Computed values

With r²SCAN, we obtain for an Al–As defect pair (AlSi–AsSi) in α-quartz silica a charge-state transition level (+/0) referenced to the VBM of 0.01 eV and a charge-state transition level (0/2-) referenced to the VBM of 4.58 eV.